DFT results

- luzonite Ga<sub>0.75</sub>Al<sub>0.25</sub>As: r2SCAN+SOC intrinsic thermopower at 600 K -625 μV/K, intrinsic thermopower at 900 K -381 μV/K
- CsH<sub>3</sub>Li<sub>2</sub>O<sub>3</sub> (P2<sub>1</sub>/m), hole carriers: r2SCAN+SOC (remark: The holes are so heavy that they may hop rather than move in bands, which the calculation assumes) maximum power factor divided by relaxation time at room temperature 14 ×10¹⁰ W/(m K² s), maximum power factor divided by relaxation time at 600 K 15 ×10¹⁰ W/(m K² s), maximum power factor divided by relaxation time at 900 K 13 ×10¹⁰ W/(m K² s)